* V7SbO20 (space group P1): r²SCAN+rVV10 shear modulus 42 GPa, elastic modulus (E) 102 GPa
* Ba1 S6 Sr1 Zr2 (space group Pmc2_1): r²SCANh net magnetization 0.0 μ_B/atom
* LaNb3S6 (space group P6322), (0001) surface: r²SCAN+rVV10 (remark: may be polar) surface energy per unit area 1.4 J/m2
* Co2 Ni1 Pt1 (space group P4_2/mmc), (113) slab: r²SCAN surface energy per unit area 2.2 J/m2
* Hg1 O5 Si2 (space group P2_1/c): r²SCAN incompressibility 22 GPa
* Cu2 Li1 Se4 V1 (space group P-42m): r²SCAN incompressibility 24 GPa
* La1 N8 Sr3 Ti4 (space group Cmm2), (001) slab: r²SCAN surface energy per unit area 0.8 J/m2
* Ti2W7Sn (space group P4/mmm): r²SCAN shear modulus 110 GPa, elastic modulus (E) 286 GPa
* B48 Nd7 Th1 (space group P4/mmm): r²SCAN mean atomic volume 10 Å³ per atom
* Hf3Ta2Si3B (space group P63/mcm): r²SCAN calculated bandgap energy 0.0 eV
* B48 K6 Th1 (space group Pm-3m): r²SCAN incompressibility 146 GPa
* Be1 Ru4 Si1 Ti2 (space group I4_1/amd), (101) slab: r²SCAN surface energy per unit area 2.6 J/m2
* Zn2PtO4 (space group Cmmm): r²SCAN shear modulus 54 GPa, elastic modulus (E) 143 GPa
* stillwellite-type LaSiBO5 (space group P3_1): r²SCAN r2SCAN phonon thermal conductivity in the a direction at 300 K from Boltzmann transport theory 3.07 W/m·K, κph(300 K) parallel to b from the Peierls–Boltzmann equation at the r²SCAN level 3.07 W/m·K, κL along c at 300 K (r2SCAN-BTE) 5.30 W/m·K, phonon mean free path at 50% cumulative lattice thermal conductivity at 300 K (BTE, r2SCAN) 31.6 nm, r2SCAN-BTE orientationally averaged lattice thermal conductivity at 300 K in the isotopically pure limit 3.84 W/m·K, relative weight of four-phonon processes in the scattering of heat-conducting phonons at 300 K (r2SCAN Boltzmann transport) 6.6 %
* Fe1 N2 W1 (space group P6_3/mmc): r²SCAN shear modulus 104 GPa, elastic modulus (E) 279 GPa
* Se1 Sn1 (space group P6_3mc), (0001) slab: r²SCAN surface energy per unit area 0.0 J/m2
* Al1 Ni2 (space group Fm-3m), (331) slab, treated as non-magnetic: GGA-PBEsol surface energy per unit area 0.5 J/m2
* Cs2Rb8Cr11Te16 (space group Cm): r²SCAN formation energy -0.7 eV per atom
* Ag1 Cu1 O2 (space group I4_1/a), temperature: 600, bands: hse06, carriers: holes, doping: 19: r²SCAN's bands fitted to HSE06's (with spin-orbit coupling) E_CBM − E_VBM of the bands used (HSE06+SOC) 1.04 eV
* Bi2 C1 Ca6 (space group Fm-3m): r²SCAN ρ 4.30 g/cm3, ΔE vs. competing phases 6 meV per atom, atomisation energy per atom 3.41 eV per atom
* NOF3 (space group R3m): the Bethe-Salpeter equation for an X-ray absorption spectrum (on r²SCAN's bands) BSE absorption cross-section at the first F K-edge peak 4.49 Mb
* O8 Pa3 (space group P-62m): r²SCAN (remark: the magnetic order is undecided) net magnetization 0.0 μ_B/atom
* Na1 Sb1 Te2 (space group Fd-3m): r²SCAN+rVV10 net magnetization 0.0 μ_B/atom
* B4 Be4 O21 Si4 Sr3 (space group P2_1): r²SCAN formation energy -3.0 eV per atom
* PtTiO4 (space group Cmmm), (100) surface: r²SCAN+U surface energy per unit area 1.3 J/m2
* CaCO3 (space group Cc): DD-r²SCANH calculated bandgap energy 9.4 eV
* vacancy-ordered double perovskite Cs2TeI6: r²SCAN+rVV10 formation energy -1.0 eV per atom
* Mo1 Tc3 Zr2 (space group P6_3/mmc): r²SCAN ρ 9.13 g/cm3, ΔE vs. competing phases 32 meV per atom, atomisation energy per atom 6.25 eV per atom, total DOS at the Fermi energy 1.08 per eV per atom
* brownmillerite-type Sr2Fe2O5 (space group Ima2), (101) slab: r²SCAN (remark: may be polar) surface energy per unit area 1.2 J/m2
* Cd2 P3 Sb1 Sn2 (space group C2): r²SCAN+rVV10 maximum directional lattice thermal conductivity at 300 K from the Boltzmann transport equation with r2SCAN 9.25 W/m·K
* SrAlGeO3(BO3) (space group R-3): r²SCAN ρ 4.27 g/cm3, ΔE vs. competing phases 38 meV per atom, atomisation energy per atom 5.98 eV per atom
* Al1 Ge8 P1 (space group Imm2): B3LYP net magnetization 0.0 μ_B/atom